DFT results

We ran GGA-PBEsol on bismuth at the germanium position (site 4 of 5) in ordered Si0.5Ge0.5 (space group Cm, No. 8) (doped with 6.67% bismuth) and found that its cell length a is 13.10 Å, its unit-cell parameter b is 3.945 Å, its unit cell dimension c is 9.653 Å, its mean distance between the dopant and its 4 nearest neighbours is 2.688 Å and its change in average atomic volume is 2.055 %. We ran GGA-PBE on ordered Hf0.25Zr0.75O2 (space group P-4m2, No. 115) and found that its cell length a is 3.614 Å and its unit cell dimension c is 10.54 Å.